SOGGA run on Al1 O3 Ti1 [Pnma, orthorhombic] finished: magnetic moment per atom = 0.20 Bohr magnetons per atom